InGa2As2Sb (P3m1)
functional: DFT (r2SCAN)
formation energy: -0.3 eV per atom

GaScIn2N4 (Cmmm)
functional: DFT (PBEsol)
formation energy: -0.4 eV per atom

Ba2HgO3 (R-3m)
functional: rev-vdW-DF2
remark: doubtful: it includes the strain energy of another functional's geometry
formation energy: -2.1 eV per atom

SrMgCu2Zn2 (P-3m1)
functional: DFT (PBEsol)
formation energy: -0.1 eV per atom

VPt3Zn2 (P4/mmm)
functional: rev-vdW-DF2
formation energy: -0.6 eV per atom

YRhAl5 (P4/mmm)
functional: hybrid DFT (HSE06)
remark: doubtful: it includes the strain energy of another functional's geometry
formation energy: -0.7 eV per atom

Sr2CAs2ClBr (Cm)
functional: rSCAN
remark: doubtful: it includes the strain energy of another functional's geometry
formation energy: -1.2 eV per atom

Hf3N4 (R-3m)
functional: DFT (PBEsol)
formation energy: -1.7 eV per atom

Ba2Ag2SO3 (Fmmm)
functional: hybrid DFT (HSE06)
formation energy: -1.2 eV per atom

CdHfN2 (R-3m)
functional: DFT (LDA)
formation energy: -1.3 eV per atom

Nb3Mo3Al2C4 (P3m1)
functional: DFT (r2SCAN)
formation energy: -0.3 eV per atom

TaAg (P4/mmm)
functional: PET-OMat-S (machine-learned potential)
formation energy: 0.4 eV per atom

Rb2LiBiCl6 (Fm-3m)
functional: hybrid DFT (HSE06)
formation energy: -1.6 eV per atom

ZrAgGa (Amm2)
functional: r²SCAN+SOC
formation energy: -0.4 eV per atom

GaAl2N2P (Cm)
functional: PET-OMat-S (machine-learned potential)
formation energy: -0.8 eV per atom

LiMgTeI (R3m)
functional: PBEsol+D3(BJ)
formation energy: -1.1 eV per atom